First-principles data

When Ba6Ga10Al2O23(O2) in P1 is calculated with DFT-r2SCAN, the hole polaron level depth (ε_pol − E_VBM) is 3.14 eV and the E_ST(h⁺) is 1.52 eV.
We ran r2SCAN+rVV10 on elpasolite Cs2NaLuCl6 in Fm-3m and found that its hole polaron level depth (ε_pol − E_VBM) is 2.70 eV and its E_ST(h⁺) is 0.89 eV.